Simulation summary

[PBE+D3(BJ)] AgScBr4 [R-3m], neutral Br interstitial, 24-atom cell: largest shift of a host atom = 0.470 Å
[DFT (PBE)] GaAl₄P₃As₂ [Cm], neutral interstitial As, 30-atom host supercell: largest shift of a host atom = 1.196 Å
[DFT (PBE)] B1 potassium chloride, neutral O in an interstitial position, 32-atom host supercell: largest shift of a host atom = 0.586 Å
[DFT (PBEsol)] Fe₃Co₂Al [P4/mmm], neutral C in an interstitial position, 24-atom host supercell: largest shift of a host atom = 0.369 Å
[r2SCAN meta-GGA] B3 beryllium selenide, neutral interstitial Se, 32-atom host supercell: largest shift of a host atom = 1.109 Å
[DFT (PBEsol)] La₂LuScO₆ [Pm], neutral O-site vacancy (site 4 of 6), 30-atom host supercell: largest shift of a host atom = 0.181 Å
[rev-vdW-DF2] 2H-molybdenum disulphide, neutral interstitial S, 24-atom host supercell: largest shift of a host atom = 0.982 Å
[DFT (PBE)] TaNbN [P31m], neutral B in an interstitial position, 27-atom host supercell: largest shift of a host atom = 0.111 Å
[rVV10] NbWSe₃Te [P3m1], neutral Cu in an interstitial position, 24-atom host supercell: largest shift of a host atom = 0.243 Å
[DFT (PBEsol)] Sc2YInO6 [R3], neutral Sc interstitial, 40-atom cell: largest shift of a host atom = 1.760 Å
[DFT (PBE)] BaPd₂SbBi [Pmm2], neutral interstitial Bi, 30-atom host supercell: largest shift of a host atom = 2.565 Å
[r2SCAN meta-GGA] Pb₄SnS₂Se₃ [C2/m], neutral O in an interstitial position, 30-atom host supercell: largest shift of a host atom = 0.473 Å
[DFT (PBEsol)] Cs2NaBiF6 [P4/mmm], neutral F vacancy (6-fold site), 30-atom cell: largest shift of a host atom = 0.461 Å
[DFT (PBEsol)] Hf₃ZrO₈ [I4̄2m], neutral Li in an interstitial position, 24-atom host supercell: largest shift of a host atom = 0.228 Å
[DFT (PBEsol)] ZrTi₃O₈ [Cm], neutral interstitial O, 36-atom host supercell: largest shift of a host atom = 0.704 Å
[r2SCAN meta-GGA] copper diphosphide [P2₁/c], neutral interstitial Cu, 24-atom host supercell: largest shift of a host atom = 0.747 Å
[DFT (PBE)] rutile germania [P4₂/mnm], neutral F in an interstitial position, 24-atom host supercell: largest shift of a host atom = 0.774 Å
[DFT (PBEsol)] ScIn₂AlN₄ [C2/m], neutral interstitial N, 32-atom host supercell: largest shift of a host atom = 0.676 Å
[r2SCAN meta-GGA] alpha-chromium, neutral H in an interstitial position, 32-atom host supercell: largest shift of a host atom = 0.090 Å
[PBE+D3(BJ)] silicon carbide [Cmmm], neutral F in an interstitial position, 28-atom host supercell: largest shift of a host atom = 0.393 Å
[DFT (PBEsol)] ilmenite-type MgGeO3 [R-3], neutral H interstitial, 40-atom cell: largest shift of a host atom = 0.429 Å
[DFT (PBE)] Sn₃Si [P4̄m2], neutral interstitial Sn, 32-atom host supercell: largest shift of a host atom = 2.946 Å
[r2SCAN meta-GGA] Y₅Pb₃ [P6₃/mcm], neutral H in an interstitial position, 32-atom host supercell: largest shift of a host atom = 0.028 Å
[DFT (PBE)] AlN [Fm-3m], neutral O interstitial, 32-atom cell: largest shift of a host atom = 0.633 Å